DFT results

r²SCAN predicts that Ca4CdO5 (C2/m) has a density of 4.31 g/cm³, an energy above competing phases of 0 meV/atom and a cohesive energy of 5.20 eV/atom.
r²SCAN gives Sc4N3H3 (P-3m1) a density of 3.59 g/cm³, an energy above competing phases of 126 meV/atom and a cohesive energy of 5.17 eV/atom.
r²SCAN predicts that Be2GaPN4 (Pc) has a density of 4.20 g/cm³, an energy above competing phases of 3 meV/atom and a cohesive energy of 5.14 eV/atom.
r²SCAN predicts that cubic manganese cobalt silicide Mn3Co8Si5 (#221) has a density of 7.47 g/cm³, an energy above competing phases of 5 meV/atom, a cohesive energy of 4.89 eV/atom and a states at Fermi level of 0.19 per eV per atom.
r²SCAN+rVV10 gives rhombohedral zirconium telluride Zr2Te3 (#148) a density of 6.62 g/cm³, an energy above competing phases of 2 meV/atom, a cohesive energy of 4.97 eV/atom and a states at Fermi level of 0.43 per eV per atom.
Experimentally, NNb2 (hexagonal close-packed, P63/mmc) has a density of 8.08 g/cm³ (pycnometry). r²SCAN predicts that β-NNb2 (#162) has a density of 8.21 g/cm³, an energy above competing phases of -149 meV/atom, a cohesive energy of 6.94 eV/atom and a states at Fermi level of 0.37 per eV per atom.
r²SCAN gives Ti3H (P-3m1) a density of 4.47 g/cm³, an energy above competing phases of 55 meV/atom, a cohesive energy of 4.25 eV/atom and a states at Fermi level of 0.69 per eV per atom.
In the lab, Sc2Te3 (phase not stated) shows a density of 5.29 g/cm³ and a cohesive energy of 4.38 eV per atom (heats of formation). r²SCAN+rVV10 predicts that monoclinic scandium telluride Sc2Te3 (#11) has a density of 5.23 g/cm³, an energy above competing phases of 46 meV/atom, a cohesive energy of 4.58 eV/atom and a states at Fermi level of 0.04 per eV per atom.
r²SCAN gives cubic magnesium rhodium platinum arsenide Mg4Rh6PtAs6 (#229) a density of 8.42 g/cm³, an energy above competing phases of 38 meV/atom, a cohesive energy of 4.33 eV/atom and a states at Fermi level of 0.33 per eV per atom.
r²SCAN gives orthorhombic CPV3 (#63) a density of 5.81 g/cm³, an energy above competing phases of 4 meV/atom, a cohesive energy of 5.78 eV/atom and a states at Fermi level of 0.69 per eV per atom.
When O3Te (R-3c) is measured, the density is 5.07 g/cm³. r²SCAN gives beta-O3Te a density of 6.32 g/cm³, an energy above competing phases of -52 meV/atom and a cohesive energy of 3.63 eV/atom.
r²SCAN+rVV10 predicts that cubic Br6Cs2NaSb (#225) has a density of 4.16 g/cm³, an energy above competing phases of 14 meV/atom and a cohesive energy of 2.92 eV/atom.
r²SCAN predicts that double perovskite Eu2HoO6Ta has a density of 8.98 g/cm³ and an energy above competing phases of -16 meV/atom.
r²SCAN gives rhombohedral AsLaOZn (#166) a density of 6.29 g/cm³, an energy above competing phases of 28 meV/atom and a cohesive energy of 4.83 eV/atom.
r²SCAN predicts that Tm4RuPt11 (P4/m) has a density of 18.24 g/cm³, an energy above competing phases of 45 meV/atom and a states at Fermi level of 0.67 per eV per atom.
r²SCAN predicts that monoclinic As2HfO7 (#15) has a density of 3.84 g/cm³, an energy above competing phases of 13 meV/atom and a cohesive energy of 5.26 eV/atom.
r²SCAN predicts that triclinic BiP31Si8Sn8Zn16 (#1) has a density of 4.19 g/cm³, an energy above competing phases of 27 meV/atom and a cohesive energy of 3.34 eV/atom.
r²SCAN+rVV10 gives tetragonal YZrBi intermetallic (#139) a density of 8.20 g/cm³, an energy above competing phases of 53 meV/atom, a cohesive energy of 5.00 eV/atom and a states at Fermi level of 0.80 per eV per atom.
r²SCAN gives In4SnSe2S6 (Cm) a density of 4.89 g/cm³, an energy above competing phases of 24 meV/atom and a cohesive energy of 3.41 eV/atom.
As measured, B2Ru (Pmmn) has a density of 7.567 g/cm³ (X-ray). r²SCAN gives ReB2-type B2Ru a density of 7.66 g/cm³, an energy above competing phases of 16 meV/atom, a cohesive energy of 6.52 eV/atom and a states at Fermi level of 0.35 per eV per atom.
r²SCAN predicts that orthorhombic Sc4Ir3Tl2 intermetallic (#65) has a density of 11.05 g/cm³, a cohesive energy of 5.43 eV/atom and a states at Fermi level of 0.287 per eV per atom.
r²SCAN predicts that rhombohedral calcium erbium tantalum oxide Ca2ErTaO6 (#146) has a density of 6.42 g/cm³ and an energy above competing phases of 21 meV/atom.
r²SCAN gives monoclinic Al6CaLa3O18Th2 (#5) a density of 7.05 g/cm³, a cohesive energy of 6.82 eV/atom and a states at Fermi level of 0.125 per eV per atom.
r²SCAN+rVV10 gives tetragonal CdF2·2H2O (#137) a density of 3.81 g/cm³ and a cohesive energy of 3.54 eV/atom.